Simulation summary

Formula, Case, Theory, Remark, "log10 θeq of the intact molecule at 250 °C, neglecting reactions"
TiN(100) (clean surface), "Mo(CO)6 adsorbed on a full inhibitor layer of butyltrihydroxysilane (bound by Si(nBu)(OH)3 → SiC4H11O3* + ½ H2; 5.6 per nm²), less one molecule per cell,, A = 1.78 nm², P = 10 Pa", transition-state theory on optB88-vdW//r2SCAN+rVV10, not checked against measurements; its electronic state is in doubt; with estimated vibrations, -5.6
a-HfO2 with a surface OH coverage of 6.7 per nm², "H2O adsorbed on a full inhibitor layer of trimethoxy(phenyl)silane (bound by SiPh(OMe)3 + H* → SiC8H11O2* + CH4O; 2.5 per nm²), A = 1.19 nm², P = 10 Pa", transition-state theory on rev-vdW-DF2//r2SCAN+rVV10, r2SCAN+rVV10 missed its lab check on layers' densities and losses; one patch of a glass that a learned potential made, -7.2
a-SiO2 with a surface OH coverage of 4.1 per nm², "tricarbonyl(trimethylenemethane)ruthenium adsorbed on a full inhibitor layer of (dimethylamino)dimethyl(octyl)silane (bound by SiMe2(nOct)(NMe2) + H* → SiC10H23* + C2H7N; 2.8 per nm²), A = 1.45 nm², P = 10 Pa", transition-state theory on HSE06-D3(BJ)//r2SCAN+rVV10, not checked against measurements; one patch of a glass that a learned potential made; the slab has a lower form; with estimated vibrations, -7.3
bare Ru(0001) slab, "tricarbonyl(trimethylenemethane)ruthenium adsorbed on a full inhibitor layer of pinacolborane (bound by HBpin → BC6H12O2* + ½ H2; 2.5 per nm²), less one molecule per cell,, A = 1.57 nm², P = 10 Pa", transition-state theory on optB88-vdW//r2SCAN+rVV10, not checked against measurements; with estimated vibrations, 0.0